First-principles data

| Compound | Functional | Thermodynamically stable charge state with the Fermi level at mid-gap [e] |
|---|---|---|
| Pd adatom on free-standing monolayer 2H-WSe2 | rev-vdW-DF2 | 0.00 |